Computed values

CuSc5Te8 (F-43m) / r2SCAN and r2SCAN+rVV10 / maximum polar LO phonon wavenumber 262 1/cm
BaTm2ZnO5 (Pnma) / r²SCAN / Fröhlich coupling constant α for electrons 2.44 / electron polaron binding energy 155 meV / polaron effective mass m*p (electron) 1.2 m0 / hole Fröhlich coupling constant 3.22 / h⁺ polaron binding energy 205 meV / polaron-renormalized hole effective mass 2.8 m0